When the Mössbauer hyperfine parameters of 197Au in AuCo$_2$Si$_4$ (R$\bar{3}$m, #166) is calculated with r2SCAN, the quadrupole splitting (Au) is -4.56 mm/s, the field gradient Vzz (Au) is -43.0 ×10²¹ V/m² and the field gradient's asymmetry (Au) is 0.00. We ran r2SCAN+rVV10 with HSE06 band edges on the In vacancy in ordered InAs$_{0.875}$P$_{0.125}$ (F$\bar{4}$3m, #216) (16e (0.13, 0.13, 0.13), under optimal growth conditions for forming this defect) and found that its formation energy with Fermi level at valence band top (charge +3) is 1.99 eV and its formation energy with Fermi level at valence band top (charge +2) is 2.27 eV. When Ca$_2$CuO$_8$Rh$_3$ (Cm, #8) is calculated with r2SCAN, the rms displacement along one axis at 0 K (Ca) is 0.048 Å, the rms displacement along one axis at 0 K (Cu) is 0.045 Å, the rms displacement along one axis at 0 K (Rh) is 0.031 Å and the rms displacement along one axis at 0 K (O) is 0.053 Å. We ran r2SCAN on AuPt$_5$ (C2/m, #12) and found that its field gradient Vzz (Au) is -1.77 ×10²¹ V/m², its field gradient's asymmetry (Au) is 0.23, its quadrupole coupling size (Au) is 23.4 MHz and its highest NQR line (Au) is 11.8 MHz. When an O-for-N substitution in hexagonal antiperovskite Ba$_3$NSb (P6$_3$/mmc, #194) is calculated with r2SCAN+rVV10 with HSE06 band edges (remark: further charges may be stable), the transition level above valence band (+1/0) is 1.43 eV and the transition level below conduction band (+1/0) is 0.01 eV. We ran GW (G0W0@r2SCAN) on delafossite LaCuO2 (R-3m) and found that its calculated least direct gap is 4.24 eV, its calculated band gap with spin-orbit coupling is 4.14 eV and its calculated least direct gap with spin-orbit coupling is 4.21 eV. When CaN$_6$ (Fddd, #70) (300 K) is calculated with r2SCAN, the frequency below which heat is carried (50%) is 91 cm-1. When RhSr$_8$Zn$_2$ (C2/m, #12) is calculated with r2SCAN+rVV10, the states at Fermi level is 0.62 per eV per atom and the unenhanced Sommerfeld coefficient is 16.1 mJ/(mol K²). When WSe$_2$ monolayer contacted by Ag (110) is calculated with r2SCAN+rVV10, the change of vacuum level on adding the sheet is -0.212 eV. When valence-band holes in In$_5$Sr$_3$ (Cmcm, #63) is calculated with HSE06 + spin-orbit coupling, the Seebeck coefficient at 300 K (doping 1e+21 per cm³) is 3 μV/K. When an O-for-N substitution in BMg$_3$N$_3$ (P4/mmm, #123) (1c site at fractional coordinates (0.5, 0.5, 0), growth optimized for forming this defect) is calculated with r2SCAN with HSE06 band edges, the formation energy with Fermi level in mid gap is -0.62 eV. When La$_5$O$_{12}$Os$_2$ (C2/m, #12) is calculated with r2SCAN, the field gradient Vzz (Os) is -39.0 ×10²¹ V/m², the field gradient's asymmetry (Os) is 0.88, the quadrupole coupling size (Os) is 812 MHz and the highest NQR line (Os) is 455 MHz. We ran r2SCAN+rVV10 on the Mössbauer hyperfine parameters of 193Ir in CuIrSr$_6$ (C2/m, #12) and found that its quadrupole splitting (Ir) is 0.21 mm/s, its field gradient Vzz (Ir) is 1.31 ×10²¹ V/m² and its field gradient's asymmetry (Ir) is 0.35. When Pd$_5$B$_2$ on H-terminated diamond (001) is calculated with r2SCAN, the interface energy is 1.57 J/m². When Ag$_2$AsCuO$_4$ (P1, #1) is calculated with r2SCAN, the rms displacement at 298 K (As, a) is 0.095 Å, the rms displacement at 298 K (As, b) is 0.089 Å, the rms displacement at 298 K (As, c) is 0.097 Å, the rms displacement at 298 K (O, a) is 0.129 Å, the rms displacement at 298 K (O, b) is 0.121 Å and the rms displacement at 298 K (O, c) is 0.129 Å. When V2NiPd6 (Fmmm) is calculated with r2SCAN + spin-orbit coupling, the magnetic anisotropy constant is 0.13 MJ/m³ and the magnetic anisotropy energy is 0.050 meV per magnetic atom. When F$_5$O$_2$Rh (C2/m, #12) is calculated with r2SCAN+rVV10, the field gradient Vzz (Rh) is 6.66 ×10²¹ V/m², the field gradient's asymmetry (Rh) is 0.60, the field gradient Vzz (O) is -10.7 ×10²¹ V/m², the field gradient's asymmetry (O) is 0.93, the quadrupole coupling size (O) is 6.65 MHz and the highest NQR line (O) is 1.78 MHz. When the 197Au Mössbauer spectrum of RhAu2Zn2 (Cmmm) is calculated with r2SCAN, the quadrupole splitting (Au) is 1.82 mm/s, the field gradient Vzz (Au) is 15.0 ×10²¹ V/m² and the field gradient's asymmetry (Au) is 0.94. We ran r2SCAN with HSE06 band edges on Re on Al's site in alpha-Al2O3 (R-3c) (in the growth that favours it most) and found that its formation energy with Fermi level at valence band top (charge +4) is -5.87 eV, its formation energy with Fermi level at valence band top (charge +3) is -5.00 eV, its formation energy with Fermi level at valence band top (charge +2) is -3.56 eV, its formation energy with Fermi level at valence band top (charge +1) is -1.33 eV, its formation energy with Fermi level at valence band top (charge 0) is 3.59 eV and its formation energy with Fermi level at valence band top (charge -1) is 9.78 eV. We ran r2SCAN with HSE06 band edges on antisite Nb on the Al sublattice in AlBa$_2$NbO$_6$ (Fm$\bar{3}$m, #225) (remark: further charges may be stable) and found that its transition level above valence band (+2/+1) is 3.72 eV, its transition level below conduction band (+2/+1) is 0.77 eV, its transition level above valence band (+1/0) is 3.80 eV, its transition level below conduction band (+1/0) is 0.69 eV, its transition level above valence band (0/-1) is 3.87 eV and its transition level below conduction band (0/-1) is 0.62 eV. When the 193Ir Mössbauer spectrum of Rh5IrPt6 (Immm) is calculated with r2SCAN, the quadrupole splitting (Ir) is 0.05 mm/s. When ordered CuIn$_{0.5}$Al$_{0.5}$Te$_2$ (I$\bar{4}$, #82) is calculated with GW (G0W0@r2SCAN), the calculated band gap is 1.60 eV. We ran r2SCAN with HSE06 band edges on an Al-for-Sn substitution in cassiterite (O$_2$Sn) (remark: further charges may be stable) and found that its transition level above valence band (0/-1) is 1.10 eV and its transition level below conduction band (0/-1) is 1.74 eV. When Ni$_2$Pd$_8$Zn (C2/m, #12) is calculated with r2SCAN + spin-orbit coupling, the magnetic anisotropy constant is 0.35 MJ/m³, the magnetic anisotropy energy is 0.17 meV per magnetic atom, the magnetic anisotropy field is 3.1 T, the magnetic hardness parameter is 2.31 and the bound on the energy product is 17 kJ/m³. We ran r2SCAN+rVV10 with HSE06 band edges on Fd-3m C(110) on Fm-3m Rb2SnCl6(110) and found that its valence offset (film less substrate) is 1.64 eV and its conduction offset (film less substrate) is 3.17 eV. We ran r2SCAN with HSE06 band edges on antisite In on the Cu sublattice in delafossite CuInO$_2$ (R$\bar{3}$m, #166) (in the growth limit that most favours this defect) (remark: further charges may be stable) and found that its formation energy with Fermi level at valence band top (charge +2) is 0.73 eV. We ran r2SCAN on the 197Au Mössbauer spectrum of AuNp(PO4)2 (P-1) and found that its quadrupole splitting (Au) is -3.60 mm/s, its field gradient Vzz (Au) is -33.8 ×10²¹ V/m² and its field gradient's asymmetry (Au) is 0.20. When Al$_2$CoNiRh$_2$Ti$_2$ (P$\bar{4}$m2, #115) is calculated with r2SCAN + spin-orbit coupling, the orbital moments (spins along c, Co) is 0.039 μB and the orbital moments (spins along a, Co) is 0.040 μB. We ran r2SCAN on the Mössbauer hyperfine parameters of 197Au in AuP$_2$Pd$_5$ (Immm, #71) and found that its quadrupole splitting (Au) is 1.35 mm/s, its field gradient Vzz (Au) is 12.7 ×10²¹ V/m² and its field gradient's asymmetry (Au) is 0.01. We ran r2SCAN on IrLi$_4$O$_6$Pd (C2, #5) and found that its calculated band gap with spin-orbit coupling is 0.36 eV. When ordered Ba$_2$As$_{0.5}$P$_{0.5}$ (P4/mmm, #123) is calculated with r2SCAN+rVV10, the formation energy is -1.09 eV per atom. We ran HSE06 + spin-orbit coupling on AuBaSe$_3$ (P2$_1$/m, #11) and found that its undoped Seebeck coefficient (best conducting, 300 K) is 0 μV/K.